First-principles data

[transition-state theory on HSE06-D3(BJ)//r2SCAN+rVV10] methylated a-SiO₂ (SiOCH model) with 2.8 Si-CH₃ and 1.4 OH per nm², reaction O-H* + Ru(tmm)(CO)3 → O-Ru(CO)3(tmm·H)* (Ru(tmm)(CO)3 = tricarbonyl(trimethylenemethane)ruthenium) at a full inhibitor layer of butanoic acid (bound by nPrCOOH + OH* → C4H7O2* + H2O; 0.7 per nm²), cell footprint 1.45 nm², gas pressure set to 10 Pa (remark: not checked against measurements; one patch of a glass that a learned potential made; the slab may have a lower form; with estimated vibrations): log10 of the rate constant of the reaction from the adsorbed state in s⁻¹ (250 °C) = -13.3